DFT results

Q: What does r2SCAN+rVV10 give for triclinic C9H7Cl2NO (P-1)?
A: The Bader partial charge averaged over C sites is 0.20 e, the Bader partial charge averaged over H sites is 0.25 e, the Bader partial charge averaged over O sites is -1.21 e, the Bader partial charge averaged over N sites is -1.37 e and the Bader partial charge averaged over Cl sites is -0.49 e.

Task: estimate the r2SCAN+rVV10 result for tetragonal BaAgTe2S4 (I-42m).
Answer: Bader partial charge averaged over Ag sites 0.43 e, Bader partial charge averaged over Ba sites 1.50 e, Bader partial charge averaged over Te sites 0.68 e and Bader partial charge averaged over S sites -0.82 e

Task: estimate the r²SCAN result for orthorhombic Ca3Cu2Zn2Si4 (Immm).
Answer: Bader partial charge averaged over Ca sites 1.40 e, Bader partial charge averaged over Cu sites -0.60 e, Bader partial charge averaged over Zn sites 0.06 e and Bader partial charge averaged over Si sites -0.78 e

Q: What does r²SCAN give for κ-Hf9W4Ni?
A: The Bader partial charge averaged over Hf sites is 0.93 e, the Bader partial charge averaged over W sites is -1.52 e and the Bader partial charge averaged over Ni sites is -2.32 e.

Q: What does r²SCAN give for Cm2Rh3Cu (R-3m)?
A: The Bader partial charge averaged over Cm sites is 1.25 e, the Bader partial charge averaged over Rh sites is -0.78 e and the Bader partial charge averaged over Cu sites is -0.16 e.

Q: What does r2SCAN+rVV10 give for In2S5 (Cc)?
A: The Bader partial charge averaged over In sites is 1.33 e and the Bader partial charge averaged over S sites is -0.53 e.

Task: estimate the r²SCAN result for tetragonal Sr2YPd4Sb3 (P-4m2).
Answer: Bader partial charge averaged over Sr sites 1.41 e, Bader partial charge averaged over Y sites 1.61 e, Bader partial charge averaged over Pd sites -0.83 e and Bader partial charge averaged over Sb sites -0.37 e

Q: What does r²SCAN give for cubic Na10EuSn12 (I-43m)?
A: The Bader partial charge averaged over Na sites is 0.81 e, the Bader partial charge averaged over Eu sites is 1.21 e and the Bader partial charge averaged over Sn sites is -0.78 e.

Task: estimate the r2SCAN+rVV10 result for trigonal Sr3Ni2Cu2Sb4 (P-3m1).
Answer: Bader partial charge averaged over Sr sites 1.40 e, Bader partial charge averaged over Ni sites -0.24 e, Bader partial charge averaged over Cu sites -0.32 e and Bader partial charge averaged over Sb sites -0.77 e

Task: estimate the r2SCAN+rVV10 result for monoclinic C17H19Co (P2_1).
Answer: Bader partial charge averaged over Co sites 0.68 e, Bader partial charge averaged over C sites -0.08 e and Bader partial charge averaged over H sites 0.04 e

Q: What does r2SCAN+U give for tetragonal K2CoNpO6 (I4/mmm)?
A: The Bader partial charge averaged over K sites is 0.87 e, the Bader partial charge averaged over Co sites is 1.68 e, the Bader partial charge averaged over Np sites is 2.83 e and the Bader partial charge averaged over O sites is -1.04 e.

Q: What does r²SCAN give for monoclinic Sn6TaOF15 (Cc)?
A: The Bader partial charge averaged over Sn sites is 1.62 e, the Bader partial charge averaged over Ta sites is 3.17 e, the Bader partial charge averaged over O sites is -1.20 e and the Bader partial charge averaged over F sites is -0.78 e.

Q: What does r2SCAN+rVV10 give for C18H12N2NiO4 (C2/m)?
A: The Bader partial charge averaged over N sites is -1.31 e, the Bader partial charge averaged over H sites is 0.09 e, the Bader partial charge averaged over Ni sites is 1.33 e, the Bader partial charge averaged over C sites is 0.29 e and the Bader partial charge averaged over O sites is -1.25 e.

Q: What does r²SCAN give for orthorhombic V2Ru3Pd3 (Pmmm)?
A: The Bader partial charge averaged over V sites is 1.23 e, the Bader partial charge averaged over Ru sites is -0.31 e and the Bader partial charge averaged over Pd sites is -0.51 e.

Q: What does r²SCAN give for orthorhombic Sr2Pd4In3 (Cmce)?
A: The Bader partial charge averaged over Sr sites is 1.35 e, the Bader partial charge averaged over Pd sites is -0.84 e and the Bader partial charge averaged over In sites is 0.22 e.

Task: estimate the r²SCAN result for TiTa4Fe5 (P4/mmm).
Answer: Bader partial charge averaged over Ti sites 1.27 e, Bader partial charge averaged over Ta sites 0.83 e and Bader partial charge averaged over Fe sites -0.92 e